Compound & Symmetry & Theory & Elastic Debye temperature [K] \\
\hline
YPd$_{6}$Zn$_{5}$ & Cmmm & PBEsol & 298.2 \\
CsKSr$_{2}$STe$_{2}$ & Cm & PET-MAD-S 1.6 (machine-learned potential) & 132.2 \\
RuCu5 & C2/m & PBEsol & 386.2 \\
Pt$_{2}$Fe$_{2}$NiSi$_{2}$ & Cm & SevenNet-0 (machine-learned potential) & 280.3 \\
Mg2RhNiSb2 & Ibam & PBEsol & 269.7 \\
InGaAs$_{2}$ & Cmmm & PBEsol & 228.6 \\
K2LiGaP2 & Ibam & PBEsol & 318.3 \\
MgLi$_{2}$SiSe$_{4}$ & I$\bar{4}$2m & PBEsol & 240.6 \\
CuAl$_{2}$Se$_{3}$I & Cm & PBEsol & 247.1 \\
Pd$_{4}$CuIn & C2/m & PBEsol & 283.9 \\
MoCoNi2 & Cmcm & PBEsol & 482.7 \\
AgAlSiTe$_{2}$Se$_{2}$ & C2 & HSE06 & 210.9 \\
BaSr$_{2}$PbO$_{5}$ & P$\bar{4}$2m & MACE-MPA-0 (machine-learned potential) & 202.4 \\
KRb3AuBr2Cl & Pm & r2SCAN & 137.2 \\
Nb$_{3}$WMo$_{8}$ & Immm & PBEsol & 426.8 \\
HfTa$_{2}$Nb$_{2}$C$_{5}$ & C2/m & PBEsol & 644.0 \\